yttrium scandium indium nitride YScInN3 in No. 129 by sX-LDA -> calculated Eg (direct) 1.435 eV
BaCF in No. 12, (010) facet, 10.8 Å slab by HSE06 -> calculated Eg (direct) 4.118 eV
CdSnGe2O6 in No. 15, (010) facet, 10.0 Å slab by HSE06 -> calculated Eg (direct) 2.481 eV
BaAgAsTe3 in P21/m, (110) surface, 11.6 Å film by TM -> calculated Eg (direct) 0.987 eV
InAlPSb in No. 156, (11-20) facet, 8.5 Å slab by HISS -> calculated Eg (direct) 2.037 eV
yttrium gallium iodide YGaI4 in No. 12 by r2SCAN -> calculated Eg (direct) 1.420 eV
BaZnO2 in Pna21 by HSE12 -> calculated Eg (direct) 4.360 eV
mercury zinc telluride Hg3Zn2Te5 in No. 5, (100) facet, 15.0 Å slab by r2SCAN+D3(BJ) -> calculated Eg (direct) 1.232 eV
Ge2Bi2Se5 in No. 8, (010) facet, 11.5 Å slab by TM -> calculated Eg (direct) 1.040 eV
hafnium tin selenide Hf2SnSe6 in No. 162, 2D sheet, 1L by HSE12 -> calculated Eg (direct) 1.748 eV
AgZnVO4 in I-4 by HISS -> calculated Eg (direct) 4.800 eV
cesium sodium mercury telluride CsNaHgTe2 in No. 119, (100) facet, 4.8 Å slab by GW (G₀W₀@r2SCAN) -> calculated Eg (direct) 3.112 eV
YAgSSe in No. 4 by N12-SX -> calculated Eg (direct) 1.946 eV, orientationally averaged effective hole mass (harmonic average) 0.524 m_e
AgAsS in No. 62 by HSE06 -> calculated Eg (direct) 0.707 eV
thallium indium iodide Tl3In2I5 in No. 12, (110) facet, 9.2 Å slab by HISS -> calculated Eg (direct) 2.941 eV
Cs2PbCl2Br2 in No. 139, (100) facet, 5.6 Å slab by PBEsol -> calculated Eg (direct) 3.381 eV